{"formula": "AuCu3-type MgPd3", "case": "r2SCAN-relaxed structure", "xc": "HSE06 + Boltzmann transport with a constant mean free path", "remark": "the same calculation in r2SCAN missed its lab check", "ordinary RH (295 K, B → 0) [×10⁻¹⁰ m³/C]": -0.365}
{"formula": "amorphous InGaZnO4", "case": "Ga atom (neighbours O at 1.88, 1.92, 2.00 and 2.14 Å; H at 1.60 Å; nearest metal Ga at 3.06 Å; 1.6 Å from the defect) at interstitial H (charge -1; as H on metal; nearest metals Ga at 1.6 Å, Ga at 2.6 Å, In at 2.7 Å, Zn at 2.9 Å and Ga at 3.0 Å)", "xc": "r²SCAN", "remark": "not checked against measurements; a learned potential made the glass; usually not the lowest form at this charge; without the cell's charged background, about 0.2 eV higher per unit of positive charge; with the core hole its sign may differ", "initial-state contribution to the Ga 1s binding energy shift from the average over Ga atoms in the defect-free film [eV]": -0.32, "initial-state contribution to the Ga 1s binding energy shift, referenced to the same atom with no defect present [eV]": -0.42}
{"formula": "Ir/NiAl(110) (single adatom, bare surface)", "case": "adsorption only, no surface reaction", "xc": "r2SCAN+rVV10", "remark": "this method missed its lab check", "E_bind vs. free atom (> 0 if bound) [eV]": 5.70}
{"formula": "Ni5Al3", "sg": "Cmmm", "case": "0.2 at.% excess Ni, with the a axis shorter than b", "xc": "r2SCAN + dilute-defect thermodynamics", "remark": "this method missed its lab check on diffusion in compounds; a lower path may exist; a lower form of the defect may exist", "effective activation energy for diffusion along a via the Ni antisite-vacancy pair at 300 °C (formation + migration) [eV]": 3.39}
{"formula": "the (32-51) twin boundary in WC-type MoP", "xc": "LAK + Landauer transport", "remark": "the same calculation in r2SCAN missed its lab check on pure metals' clean boundaries", "areal resistance [fΩ m²]": 3.02, "⟨R⟩, average electron reflection probability [%]": 64.2, "G/A (Landauer) [×10¹⁵ S/m²]": 0.2123}
{"formula": "aqueous complexation reaction [Co(H2O)6]2+ + C5H5N = [Co(C5H5N)(H2O)5]2+ + H2O", "case": "ligand, in any protonation state: pyridine", "xc": "ωB97M-V/SMD//B3LYP-D4 with 12 explicit outer waters", "remark": "this method missed its lab check; the method's mean absolute error on like measurements is 1.8 log units", "base-10 logarithm of the binding constant K at 25 °C": 5.2, "ΔrG° at 25 °C [kJ/mol]": -29.9}
{"formula": "SiO2 on the polar faces of 4H-SiC", "case": "Si atom (bonded to 1 O at 1.61 Å and 3 C at 1.84 to 1.98 Å; 2.2 Å from the defect's centre; 0.2 Å into the 4H-SiC from the interface at the C face (000-1) of 4H-SiC) at interstitial C (charge +2; 2.3 Å into the 4H-SiC from the interface at the C face (000-1) of 4H-SiC) in a stack", "xc": "HSE06 ΔSCF", "remark": "atoms' shifts narrowly missed their lab check; one small model of the interface; the frozen core made Si's shifts 12% too large in test molecules", "Si 2p chemical shift relative to the same atom in the absence of the defect [eV]": 2.24}
{"formula": "amorphous phase of In-Ga-Zn-O with 5:1:3 cation stoichiometry", "case": "O atom (bonded to 3 In; 3.67 Å from the defect) at an O vacancy holding one H (charge +1; as H on metal; the missing O was bonded to 3 In and 1 Zn; nearest metals In at 2.0 Å, In at 2.2 Å, Zn at 2.2 Å, In at 2.7 Å and In at 3.5 Å)", "xc": "r²SCAN", "remark": "not checked against measurements; a learned potential made the glass; without the cell's charged background, about 0.2 eV higher per unit of positive charge; with the core hole its sign may differ", "initial-state contribution to the O 1s binding energy shift from the average over O atoms in the defect-free film [eV]": -0.07, "initial-state contribution to the O 1s binding energy shift, referenced to the same atom with no defect present [eV]": -0.02}
{"formula": "vapor-phase PO(OH) splitting into neutral PO and OH fragments", "xc": "ωB97M-V//ωB97X-D3(BJ)", "remark": "not checked against measurements", "0 K bond dissociation energy [eV]": 4.80}
{"formula": "cyclo-CH(O)CH2CH2CHCHCH2CH2CH adsorbed on Rh(111)", "xc": "r2SCAN+rVV10//rev-vdW-DF2", "remark": "the same calculation in rev-vdW-DF2 missed its lab check; the slab's lower magnetic state isn't used", "reaction energy to form it from the gases H2O, CH4 and H2 [eV]": 7.46}
{"formula": "fluorinated MgO(111) (13.1 bridging F/nm²) after O → 2 F exchange at 6.6 sites per nm²", "case": "reaction O(surface) + 2 HF(g) → 2 F(surface) + H2O(g), 0.92 nm² surface cell", "xc": "HSE06//r2SCAN+rVV10", "remark": "not checked against measurements; a rebuilt layer, which a real surface needn't reach", "cumulative average reaction energy up to this coverage, starting from zero [eV]": -1.67, "mean reaction energy between 4.4 nm⁻² and this coverage [eV]": -1.94}
{"formula": "2×1-reconstructed Si(001) with rebonded SB steps, otherwise H-terminated", "case": "reaction PH3(g) → PH2* + H* (dissociative adsorption; PH2 goes to the Si atom and H to the Ge atom) at two neighbouring rebonded atoms at a step's foot (bare Si and bare Ge), 4.73 nm² surface cell", "xc": "RPBE//r2SCAN+rVV10", "remark": "r2SCAN+rVV10 missed its lab check on barriers", "activation energy with respect to the adsorbed reactant [eV]": 0.22, "ETS relative to separated reactants [eV]": -0.60, "ΔE‡_rev [eV]": 1.19}
{"formula": "TiOsGe", "sg": "Ima2", "case": "r2SCAN structure, axes c < a < b", "xc": "HSE06 + Boltzmann transport with a constant relaxation time", "remark": "the same calculation in r2SCAN missed its lab check on Hall coefficients for a constant mean free path; the mean Hall coefficient's sign depends on the scattering that is assumed; so anisotropic that a polycrystal's value can lie far from the mean", "low-field ordinary Hall constant at 295 K for a field applied along the a direction (positive if hole-like) [×10⁻¹⁰ m³/C]": -10.1, "ordinary Hall coefficient R0 at 295 K in a weak field parallel to b (negative for electron-like carriers) [×10⁻¹⁰ m³/C]": 10.6, "initial slope dρ_H/dB of the ordinary Hall resistivity at 295 K for B ∥ c (negative if electron-like) [×10⁻¹⁰ m³/C]": 2.69, "direction-averaged initial slope dρ_H/dB of the ordinary Hall resistivity at 295 K (negative if electron-like) [×10⁻¹⁰ m³/C]": 1.05}
{"formula": "amorphous In-Ga-Zn oxide (In:Ga:Zn = 4:1:1)", "case": "In atom (bonded to 5 O; to 4 O without the defect; 3.97 Å from the defect) at an O vacancy (charge +2; the missing O was bonded to 2 In and 2 Ga; nearest metals Ga at 2.2 Å, In at 2.3 Å, In at 2.5 Å, Ga at 2.8 Å and Zn at 3.3 Å)", "xc": "r²SCAN", "remark": "not checked against measurements; a learned potential made the glass; includes a lasting rearrangement of the glass; without the cell's charged background, about 0.2 eV higher per unit of positive charge; with the core hole its sign may differ", "initial-state contribution to the In 1s binding energy shift from the average over In atoms in the defect-free film [eV]": 0.38, "initial-state contribution to the In 1s binding energy shift, referenced to the same atom with no defect present [eV]": -0.31}
{"formula": "bare Ge(100), with buckled dimers (p(2×2))", "case": "SiH2Cl2 adsorbed, 1.28 nm² cell", "xc": "transition-state theory on rev-vdW-DF2//r2SCAN+rVV10", "remark": "this method missed its lab check on desorption", "molecular desorption activation energy from the local Arrhenius slope at 250 °C [eV]": 0.31, "log10 of the first-order rate constant for molecular desorption in s⁻¹ at 150 °C": 12.3, "log10 of the first-order rate constant for molecular desorption in s⁻¹ at 250 °C": 13.0}
{"formula": "the gas-phase ion-pair formation e⁻ + SnF(OH) → SnF⁺ + OH⁻ + e⁻", "xc": "CCSD(T)//ωB97X-D3(BJ)", "remark": "not checked against measurements", "minimum energy thermochemically required for the reaction at 0 K [eV]": 9.63}
{"formula": "rutile SnO2", "sg": "P42/mnm", "case": "Al on Sn's site", "xc": "r2SCAN with HSE06 band edges", "remark": "may be too deep; the host's gap may be too narrow; the carriers probably lie mostly on the host's atoms; this method missed its lab check", "(0/1-) CTL above the VBM [eV]": 1.13, "(0/1-) CTL below the CBM [eV]": 1.72}
{"formula": "WS2", "case": "recoiling S atom, 2H polytype, bonded to 3 W, 150-atom cell at 0 K, at r2SCAN+rVV10's lattice, kicked about 3° off the line of one of its bonds, towards that neighbour, 3° from pointing at a bonded neighbour, 47° from the c axis, on a line that passes 0.1 Å from the W atom 2.4 Å ahead, one trajectory after a recoil of 17.2 eV", "xc": "RPBE on r2SCAN geometries", "remark": "not checked against measurements", "total formation energy of the relaxed residual defects [eV]": 6.42}
{"formula": "nickel silicide NiSi", "sg": "Pnma", "case": "silver dopant on a silicon site (Ag_Si)", "xc": "GGA-PBEsol", "remark": "not checked against measurements", "relative formation energy of Ag (most stable site = 0) under extreme Ni-rich conditions, at which a native defect forms at no energy cost [eV]": 0.00, "relative formation energy of Ag (most stable site = 0) under extreme Si-rich conditions, at which a native defect forms at no energy cost [eV]": 2.20, "formation energy above that of the most favorable Ag site, for chemical potentials at the middle of their allowed range [eV]": 0.14}
{"formula": "the aqueous cleavage of the Si-O bond of Si(CH3)3-OSi(OH)3 (a cluster model of a silylated oxide or low-k film) by water (helped by H2PO4⁻)", "case": "3 further explicit waters, etchant at 1 mol/L, direct path with no adduct", "xc": "PBE0-D3(BJ)/SMD//B3LYP-D4", "remark": "this method missed its lab check; the change with temperature is unreliable", "log10 of the Eyring rate constant per bond (s⁻¹) at 80 °C and 1 M etchant": -4.6, "log10 of the Eyring rate constant per bond (s⁻¹) at 160 °C and 1 M etchant": -3.3}
{"formula": "Pd segregated to the Σ3(110) twist grain boundary of bcc Mo", "case": "1 solute atom per 0.84 nm²", "xc": "GGA-PBEsol", "remark": "only its sign in r2SCAN was checked against measurements", "change in ideal work of separation per segregant atom, Rice-Wang thermodynamic model, segregant at its most favourable site on either fracture surface (negative if embrittling) [eV]": -0.67}
{"formula": "gas-phase EI fragmentation pathway HfOBr2 + e⁻ → HfBr2 + O⁺ + 2e⁻", "xc": "r2SCAN-D4//ωB97X-D3(BJ)", "remark": "not checked against measurements", "minimum energy thermochemically required for the reaction at 0 K [eV]": 21.20}
{"formula": "Cl-covered Si(100)-p(2×1) with all dimers doubly occupied (one Cl per dimer Si)", "case": "C atom (in C7H6O; bonded to 3 C) of reacted benzaldehyde (inserted into a surface Si-Si bond), surface coverage 0.85 nm⁻²", "xc": "HSE06 ΔSCF on r2SCAN+rVV10 geometries", "remark": "its lab check passed, but had no case like this; other products may be lower", "C 1s binding energy (referenced to the vacuum level of the adsorbate-free surface, calibrated to one measured line) [eV]": 289.71}
{"formula": "NbRh", "sg": "Pmma", "case": "r2SCAN structure, axes b < c < a", "xc": "r²SCAN", "product of bulk resistivity and electron mean free path for current along a, with constant mean free path [×10⁻¹⁶ Ω m²]": 11.6, "resistivity–mean free path product for transport along b, constant-λ approximation [×10⁻¹⁶ Ω m²]": 6.62, "(ρ₀λ)_c, constant mean free path [×10⁻¹⁶ Ω m²]": 7.55, "ρ0λ from the directionally averaged conductivity in the constant-mean-free-path approximation [×10⁻¹⁶ Ω m²]": 8.12}